{"formula": "α-cristobalite SiO2(101) surface with 4.9 single silanol groups per nm²", "case": "C atom (in C12H15HfS; bonded to 3 C and Hf; one of 2 alike) of the adsorbed product of the step O-Hf(MeCp)2(OMe)* + H2S → O-Hf(MeCp)2(SH)* + MeOH (earlier: Hf(MeCp)2Me(OMe) binds at O-H and loses Me as CH4), adsorption density 0.61 nm⁻²", "xc": "r2SCAN on r2SCAN+rVV10 geometries", "remark": "the product may have lower forms", "Bader charge on C in the ground state [e]": -0.21, "QTAIM charge of C in the presence of the core hole, including the hole's charge [e]": -1.25, "Bader electrons gained by the adsorbate upon core-hole creation (overestimates the charge transfer)": 0.09, "full span of initial-state C 1s XPS shifts within the set of like atoms (highest − lowest) [eV]": 0.22}